DFT results

Task: estimate the r2SCAN+U+rVV10 result for CsPbCrCl6 (P312).
Answer: electric field gradient V_zz at Cr 0.013 ×10²¹ V/m², EFG asymmetry (Cr) 0.07, Cr quadrupolar coupling constant C_Q (absolute value) 0.046 MHz, frequency of the uppermost Cr NQR line 0.023 MHz, electric field gradient V_zz at Cl 10.3 ×10²¹ V/m² and EFG asymmetry (Cl) 0.74

Task: estimate the r2SCAN meta-GGA result for LaNiC (P-1).
Answer: ⟨q_Bader⟩(La) 1.48 e, ⟨q_Bader⟩(Ni) -0.60 e and ⟨q_Bader⟩(C) -0.88 e

Q: What does r2SCAN meta-GGA give for YAlO2S (P4mm)?
A: The formation energy from the elements is -3.06 eV/atom.

Task: estimate the r2SCAN+rVV10 shifted to the HSE06 gap result for C18H18N8Pd (P-1).
Answer: index of refraction at 33° to the b-axis for a wavelength of 589 nm 1.58, principal refractive index at 589 nm (axis inclined 26° to c) 2.05 and refractive index at 589 nm for light polarized at 53° to a 2.25

Q: What does r2SCAN+rVV10 give for Y3Te2Se2 (C2/m)?
A: The ⟨q_Bader⟩(Y) is 1.82 e, the ⟨q_Bader⟩(Te) is -1.26 e and the ⟨q_Bader⟩(Se) is -1.47 e.

Q: What does r2SCAN meta-GGA give for FeNiAl2 (P4/mmm)?
A: The mean local plus induced spin moment per Fe atom is 1.05 μ_B.

Task: estimate the r2SCAN meta-GGA result for Ru2Ir3 (P21/m).
Answer: formation energy from the elements -0.02 eV/atom

Q: What does r2SCAN meta-GGA give for ScTi2Se4 (C2/m)?
A: The Ti quadrupolar coupling constant C_Q (absolute value) is 12.1 MHz and the frequency of the uppermost Ti NQR line is 2.51 MHz.

Q: What does HSE06 hybrid DFT give for Ba3AsP (Cmmm)?
A: The computed E_gap is 0.65 eV.

Task: estimate the r2SCAN meta-GGA result for LiSr4Ag3 (Pmm2).
Answer: volume-normalized absorption cross section of a small nanosphere in water (400–700 nm) 57 μm²/μm³ and volume-normalized absorption cross section of a small nanosphere in water (700–1350 nm) 5.7 μm²/μm³

Q: What does r2SCAN meta-GGA give for MgPd2In2 (P4/mbm)?
A: The bare plasma frequency ω_pl is 5.25 eV, the v_F,rms is 10.2 ×10⁵ m/s, the ρλ is 18.9 ×10⁻¹⁶ Ω m², the minimum plasma frequency is 4.88 eV, the ω_p,max is 5.92 eV and the product of bulk resistivity and mean free path (ρ_0λ) along the optimal axis is 14.2 ×10⁻¹⁶ Ω m².

Task: estimate the r2SCAN+U result for Sr4FeMoO8 (C2/m).
Answer: VB1–VB2 splitting in the spin channel of the VBM 0.56 eV